DFT results

| formula | space group | method | V/N [Å³/atom] |
|---|---|---|---|
| kesterite copper zinc germanium sulfide | #82 | r²SCAN+rVV10 | 18 |
| Li₃Al₂Nb₃O₁₂ | #146 | r²SCAN | 10 |
| Pd₃AgH | #221 | PBE | 13 |
| Na₃Li₄Mg₃Cl₁₃ | #173 | r²SCAN | 24 |
| kesterite copper zinc silicon selenide | - | r²SCAN | 21 |
| SrPtSb-type BaPtAs | - | r²SCAN | 26 |
| LiRh₆BP₃ | #187 | r²SCAN | 13 |
| Ba₃Ca₄Pt | #166 | PBEsol | 43 |
| RhIrCuGe | #216 | r²SCAN | 13 |
| BiCdSe | #166 | r²SCAN+rVV10 | 31 |
| In3P2SBr | Pmn21 | r²SCAN+rVV10 | 27 |
| LiCaAl₄ | #216 | r²SCAN | 20 |